tetragonal CaMg2MnS4 (I4/mmm); DFT-r2SCAN; ΔE to next VB (same spin): 0.26 eV
LiNiAsO4 (Imma); r²SCAN+U; ΔE to next VB (same spin): 0.09 eV
tetragonal Mg6MnO8Zn (P4/mmm); r²SCAN+U; ΔE to next VB (same spin): 0.00 eV
rhombohedral Ba4O12Ru3Ti (R-3m); DFT-r2SCAN; ΔE to next VB (same spin): 0.06 eV
LiGdPo2 (R-3m); r²SCAN+rVV10; ΔE to next VB (same spin): 0.00 eV
orthorhombic Fe2O9Te3 (Pnma); r²SCAN+U; ΔE to next VB (same spin): 0.00 eV
monoclinic CuNa4O8Pd3 (C2/m); DFT-r2SCAN; ΔE to next VB (same spin): 0.04 eV
orthorhombic BaCuGdSe3 (Cmcm); r²SCAN+rVV10; ΔE to next VB (same spin): 0.02 eV